Simulation summary

Calculations on Ca2PtGaO6 (space group R-3) (at 12 GPa) with HSE06 yield a V/N of 10.6 Å^3/atom.

With MGGAC, we obtain for ZnAlSbS (space group R3m) a calculated band gap E<sub>g</sub> of 0.80 eV.

Calculations on H<sub>4</sub>InNa (space group Cmcm, No. 63) with PBEsol yield a V/N of 14.5 Å^3/atom.

Calculations on LiC<sub>2</sub>HO<sub>2</sub> (space group P-1, No. 2) (+1.5% uniaxial strain parallel to [100]) with r²SCAN yield a min. optical phonon freq. at Γ (imag. as negative) of 109.0 cm^-1, an average ε<sub>∞</sub> of 2.641 and a long-wavelength index of refraction (isotropic average) of 1.625.

Calculations on B<sub>4</sub>CO<sub>4</sub> (space group I-4, No. 82) with r²SCAN (remark: without LO-TO splitting) yield a highest optical phonon frequency at Γ of 1172 cm^-1.

With PBEsol, we obtain for CrNZr (space group P4/nmm, No. 129) (remark: without LO-TO splitting) a highest optical phonon frequency at Γ of 544 cm^-1.

With PBEsol, we obtain for Hf<sub>2</sub>NSc (space group P6<sub>3</sub>/mmc, No. 194) (cell parameters taken from Hf<sub>2</sub>InN) a min. optical phonon freq. at Γ (imag. as negative) of 40.55 cm^-1.

Calculations on RbNa2CuS2 (space group I4/mmm) with BEEF-vdW yield a V/N of 28.2 Å^3/atom.